DFT results

With r²SCAN, we obtain for tetragonal Zr4RuRh (space group P4/mmm, #123) a 300 K lattice-scattering resistivity in the basal plane of 24.04 micro-ohm cm, a ρ_ph(300 K) along c of 60.19 micro-ohm cm, a λ_e-ph of 0.415 and an electron mean free path at 300 K of 5.425 nm.
With GGA-PBEsol, we obtain for trigonal InGeSbTe3 (space group P3m1, #156) (keeping the InGeGaTe3 lattice) a 300 K lattice-scattering resistivity in the basal plane of 31.96 micro-ohm cm, a ρ_ph(300 K) along c of 42.57 micro-ohm cm, a λ_e-ph of 0.200 and an electron mean free path at 300 K of 17.81 nm.